Calculated properties

When a neutral As vacancy (site 4 of 6) in In2Ga5As6Sb (Cm) (42-atom cell) is calculated with GGA-PBEsol, the calculated energy gap between occupied and unoccupied states is 0.000 eV.